We ran SevenNet-0 (machine-learned potential) on SrMg5Pd2 [Immm] and found that its E_f is -0.43 eV per atom.

We ran DFT-PBEsol on ZrZn3 [P6_3/mmc] and found that its E_f is -0.31 eV per atom.

When Hf3ZrCr2Mn6 [R3m] is calculated with SevenNet-0 (machine-learned potential), the E_f is -0.24 eV per atom.

When ordered Mg0.5Hg0.5Se [Cm] is calculated with PET-MAD-S 1.6 (machine-learned potential), the E_f is -0.85 eV per atom.